We ran PBEsol on monoclinic Mo$_2$TiCN$_2$ (space group Cm, No. 8) and found that its electronic density of states near the Fermi level (within about 0.2 eV) is 0.189 states/eV per atom, its VRH shear modulus G is 244.7 GPa, its VRH Young's modulus is 594.9 GPa, its Drude ħω_p (rms average over x, y and z) is 2.223 eV, its orientationally averaged ρλ figure of merit is 33.76 10⁻¹⁶ Ω m² and its Hill-averaged Poisson ratio is 0.216. Experiment gives GeO2 (hexagonal, P3121) a formation enthalpy of -537.6 kJ/mol. When orthorhombic GeO$_2$ (space group Pna2$_1$, No. 33) is calculated with LDA, the formation enthalpy is -1.88 eV/atom.